Calculated properties

monoclinic Co3 Gd2 Ge5 (C2/c, #15)
functional: r²SCAN
Bader partial charge averaged over Gd sites: 1.55 e
Bader partial charge averaged over Co sites: -0.36 e
Bader partial charge averaged over Ge sites: -0.40 e

rhombohedral Ca1 In3 Ni8 (R3m, #160)
functional: r²SCAN
Bader partial charge averaged over Ca sites: 1.26 e
Bader partial charge averaged over Ni sites: -0.34 e
Bader partial charge averaged over In sites: 0.47 e

orthorhombic Bi1 Ca3 Te1 (Cmce, #64)
functional: r²SCAN+rVV10
Bader partial charge averaged over Ca sites: 1.34 e
Bader partial charge averaged over Bi sites: -2.04 e
Bader partial charge averaged over Te sites: -1.59 e

triclinic C10H22PPt (P-1, #2)
functional: r²SCAN+rVV10
Bader partial charge averaged over Pt sites: -0.05 e
Bader partial charge averaged over C sites: -0.12 e
Bader partial charge averaged over P sites: 0.99 e
Bader partial charge averaged over H sites: 0.01 e

monoclinic Cl6 K1 Ti1 V1 (C2/c, #15)
functional: r²SCAN+U+rVV10
Bader partial charge averaged over K sites: 0.88 e
Bader partial charge averaged over Ti sites: 1.93 e
Bader partial charge averaged over V sites: 1.46 e
Bader partial charge averaged over Cl sites: -0.71 e

C4H10CaN2O5 (P-1)
functional: r²SCAN+rVV10
Bader partial charge averaged over Ca sites: 1.65 e
Bader partial charge averaged over C sites: 1.02 e
Bader partial charge averaged over O sites: -1.30 e
Bader partial charge averaged over N sites: -1.17 e
Bader partial charge averaged over H sites: 0.31 e

shimazakiite-4O (calcium pyroborate)
functional: r²SCAN
Bader partial charge averaged over Ca sites: 1.63 e
Bader partial charge averaged over B sites: 2.41 e
Bader partial charge averaged over O sites: -1.62 e

monoclinic C3 Zr4 (C2/m, #12)
functional: r²SCAN
Bader partial charge averaged over Zr sites: 1.61 e
Bader partial charge averaged over C sites: -2.15 e

hexagonal Cl3 Nd3 O6 U1 (P63/m, #176)
functional: r²SCAN
Bader partial charge averaged over Nd sites: 2.24 e
Bader partial charge averaged over U sites: 2.91 e
Bader partial charge averaged over O sites: -1.23 e
Bader partial charge averaged over Cl sites: -0.75 e

CaZrS3 (Pnma)
functional: r²SCAN
Bader partial charge averaged over Ca sites: 1.53 e
Bader partial charge averaged over Zr sites: 2.19 e
Bader partial charge averaged over S sites: -1.24 e

tetragonal Al4 La2 Pd3 Sn1 (P-4m2, #115)
functional: r²SCAN
Bader partial charge averaged over La sites: 1.51 e
Bader partial charge averaged over Pd sites: -2.28 e
Bader partial charge averaged over Al sites: 1.24 e
Bader partial charge averaged over Sn sites: -1.17 e

orthorhombic Ir1 Nb1 V2 (Ama2, #40)
functional: r²SCAN
Bader partial charge averaged over Nb sites: 0.75 e
Bader partial charge averaged over V sites: 0.80 e
Bader partial charge averaged over Ir sites: -2.35 e

rhombohedral Ir1 La2 Te1 (R3m, #160)
functional: r²SCAN+rVV10
Bader partial charge averaged over La sites: 1.51 e
Bader partial charge averaged over Ir sites: -1.80 e
Bader partial charge averaged over Te sites: -1.22 e

Ra2NiN2 (I4/mmm)
functional: r²SCAN
Bader partial charge averaged over Ra sites: 1.42 e
Bader partial charge averaged over Ni sites: 0.27 e
Bader partial charge averaged over N sites: -1.56 e

orthorhombic Fe2 Mg1 Y6 (Immm, #71)
functional: r²SCAN
Bader partial charge averaged over Y sites: 0.93 e
Bader partial charge averaged over Mg sites: -1.46 e
Bader partial charge averaged over Fe sites: -2.05 e

Na2PtF6 (P42/mnm)
functional: r²SCAN
Bader partial charge averaged over Na sites: 0.91 e
Bader partial charge averaged over Pt sites: 2.05 e
Bader partial charge averaged over F sites: -0.65 e

monoclinic PrP2 (praseodymium diphosphide) (P21/c, #14)
functional: r²SCAN
Bader partial charge averaged over Pr sites: 1.69 e
Bader partial charge averaged over P sites: -0.84 e

orthorhombic Mo2 V3 W3 (Immm, #71)
functional: r²SCAN
Bader partial charge averaged over V sites: 0.75 e
Bader partial charge averaged over W sites: -0.65 e
Bader partial charge averaged over Mo sites: -0.15 e

orthorhombic B2 Os2 Sm1 (Fddd, #70)
functional: r²SCAN
Bader partial charge averaged over Sm sites: 1.67 e
Bader partial charge averaged over Os sites: -0.58 e
Bader partial charge averaged over B sites: -0.25 e

orthorhombic Au2 Sr1 Zn5 (Immm, #71)
functional: r²SCAN
Bader partial charge averaged over Sr sites: 1.41 e
Bader partial charge averaged over Au sites: -1.09 e
Bader partial charge averaged over Zn sites: 0.15 e

BaCa(SeO4)2 (R-3)
functional: r²SCAN
Bader partial charge averaged over Ba sites: 1.70 e
Bader partial charge averaged over Ca sites: 1.68 e
Bader partial charge averaged over Se sites: 2.95 e
Bader partial charge averaged over O sites: -1.16 e

tetragonal Ag1 Ho1 S2 (P41212, #92)
functional: r²SCAN
Bader partial charge averaged over Ag sites: 0.40 e
Bader partial charge averaged over Ho sites: 1.99 e
Bader partial charge averaged over S sites: -1.20 e

orthorhombic Bi3 In2 La1 (Cmmm, #65)
functional: r²SCAN+rVV10
Bader partial charge averaged over La sites: 1.28 e
Bader partial charge averaged over In sites: 0.15 e
Bader partial charge averaged over Bi sites: -0.52 e

tetragonal Br4 In1 Tl3 (I4/mmm, #139)
functional: r²SCAN+rVV10
Bader partial charge averaged over Tl sites: 0.67 e
Bader partial charge averaged over In sites: 0.72 e
Bader partial charge averaged over Br sites: -0.68 e